Simulation summary

formula  symmetry  system  observed  method  remark  result
WTi4Ge5Sb5  P4/n  -  -  r2SCAN meta-GGA  -  magnetic moment 0.0 μB per atom
Ba2AlTaO6  Fm-3m  -  -  r2SCAN meta-GGA  -  hole self-trapping energy 0.32 eV; depth of the self-trapped hole's level 1.25 eV
LiMnPtSn  F-43m  elements: metals  -  r2SCAN meta-GGA  -  energy of the cheapest swap of two unlike atoms 0.64 eV
Ca2Ga2O5  Ima2  Fe on Ga's site  -  derived from HSE06, and from the study of a defect (r2SCAN, against HSE06's band edges)  -  distance of Fe's acceptor level from the nearer band edge 0.58 eV
ZrGa2Se4  P63/mmc  -  -  HSE06 hybrid DFT  -  magnetic moment 0.0 μB per atom
Mo7Ni5O26  P2  -  -  r2SCAN+U+rVV10  -  largest atomic moment 1.68 μB; magnetisation 0.00 T; lead of parallel spins over the best other order -8.6 meV per magnetic atom
Sm3AsS3  R3c  -  -  r2SCAN+rVV10  4f moments left out  magnetic moment 0.0 μB per atom
trizirconium tetranitride  P63/m  -  Zr3N4 (phase not stated): density = 5.9 g/cm³  r2SCAN meta-GGA  -  density 5.21 g/cm³; energy above competing phases 128 meV/atom; cohesive energy 6.85 eV/atom